aqueous cleavage of the Si-Si bond of SiH2-SiH2 in the ring SiH2(SiH2)5 (a cluster model of amorphous silicon) by HF, explicit solvation by 3 further H2O, 1 mol dm⁻³ etchant, by an associative mechanism / PBE0-D3(BJ)/SMD//B3LYP-D4 (remark: this method missed its lab check; in ωB97M-V/SMD it lies below a neighboring minimum, so is no barrier from that side) / Gibbs energy of the first transition state relative to the separated reactants (Si-F forms and 2 H transfers, 25 °C): 79.7 kJ/mol
oxidation of the Ge-Ge bond of cluster-model germanium, GeH(GeH$_{3}$)(OH)-GeH$_{3}$, by H$_{2}$O$_{2}$ with added HF in water, 3 extra explicit H2O, preassociated etchant at 1 mol/L, multistep oxidation / ωB97M-V/SMD//B3LYP-D4 (remark: this method missed its lab check; no saddle was found, so a constrained structure stands in for it) / Gibbs energy of the first transition state relative to the separated reactants (Ge-O forms and H transfer, 25 °C): 61.4 kJ/mol